Computed values

reduced-density amorphous InGaZnO4 (ρ = 4.75 g cm⁻³), H atom (neighbours Ga at 1.60 Å (which has 3 O), Zn at 2.05 Å (4 O); nearest O at 2.78 and 2.83 Å) at interstitial H (charge -1; as H on metal; nearest metals Ga at 1.6 Å, Zn at 2.1 Å, Ga at 3.2 Å, Zn at 3.4 Å and In at 3.7 Å)
functional: HSE06 on r²SCAN geometries
remark: such values missed their lab check, which had only other elements; a learned potential made the glass; usually not the lowest form at this charge
²H C_Q: 0.066 MHz
electric-field-gradient (EFG) asymmetry η: 0.23